* SiC (space group P-4m2): PET-OMat-S (machine-learned potential) (remark: doubtful: the cell is unstable against strain in DFT) bulk modulus 168 GPa; vs measured: SiC (β (cubic), F-43m): bulk modulus 224 GPa
* NbHfMgC (space group #10): MACE-MPA-0 (machine-learned potential) bulk modulus 106 GPa
* MgBaAsH (space group #129): HSE06 bulk modulus 39 GPa
* Ga₃CuNiPdY₃ (space group #174), at the lattice parameters of Y₃PdNiCuAl₃: SevenNet-0 (machine-learned potential) bulk modulus 81 GPa
* Sr2InBi5 (space group I4/mmm): PBEsol bulk modulus 45 GPa
* CuNb2Sb3 (space group P-4m2): PET-OMAD-S (machine-learned potential) bulk modulus 126 GPa
* AlW₂NbC₂ (space group #194): SevenNet-l3i5 (machine-learned potential) bulk modulus 236 GPa
* MnHf₂Se₄ (space group #12): SevenNet-l3i5 (machine-learned potential) bulk modulus 63 GPa
* GaInAg₂Te₄ (space group #121): PBEsol bulk modulus 47 GPa
* HfSe2 (space group Pca21): r²SCAN bulk modulus 86 GPa
* Pt₅Nb₃ (space group #123): r²SCAN bulk modulus 241 GPa
* AuCoCaSi₂ (space group #119): HSE06 bulk modulus 96 GPa
* Te (space group Pm-3m): HSE06 bulk modulus 59 GPa; vs measured: Te (P3121): bulk modulus 23 GPa (298 K, isothermal)
* K2TeO2F4 (space group I4/m), on the lattice of Rb2TeO2F4: SevenNet-l3i5 (machine-learned potential) bulk modulus 7 GPa
* SnNi₂Rh (space group #123): PET-OMat-S (machine-learned potential) bulk modulus 173 GPa
* HgBe₃S₄ (space group #215): r²SCAN bulk modulus 86 GPa
* PbPdHf (space group #216): HSE06 bulk modulus 125 GPa
* Sc₃MgS (space group #63): SevenNet-l3i5 (machine-learned potential) bulk modulus 78 GPa
* Cs3KO8 (space group C2): SevenNet-l3i5 (machine-learned potential) bulk modulus 15 GPa
* AlCu₂Ni₂Ti₃ (space group #25): PET-OMat-S (machine-learned potential) bulk modulus 136 GPa
* Rh₂MnMg (space group #225), at the lattice parameters of MgTaRh₂: PBEsol bulk modulus 102 GPa
* VGe (space group #198): HSE06 bulk modulus 178 GPa
* Pb₄Fe (space group #124), at the lattice parameters of FeSn₄: PET-OMat-S (machine-learned potential) (remark: doubtful: it relaxed to a cell whose proportions differ from the given one's by over 8%) bulk modulus 78 GPa
* Ti₄SiC₂N₃ (space group #160): PET-OMat-S (machine-learned potential) bulk modulus 243 GPa
* Pb₅GaMn₆Zr (space group #187): r²SCAN (remark: not the ground state) bulk modulus 59 GPa
* NbMoS₄ (space group #59): r²SCAN+D3(BJ) bulk modulus 57 GPa
* Sn₄Fe (space group #124): PBEsol bulk modulus 68 GPa
* SnSr₃S (space group #221): PET-MAD-S 1.6 (machine-learned potential) bulk modulus 36 GPa
* MnW₅ (space group #65): PBEsol bulk modulus 289 GPa
* Ni₅Pd₂Pt₂ (space group #12): EAM (force field) bulk modulus 191 GPa
* PtIrNi₆ (space group #123): SevenNet-l3i5 (machine-learned potential) bulk modulus 248 GPa
* AlW₆Ta (space group #166): PBEsol bulk modulus 275 GPa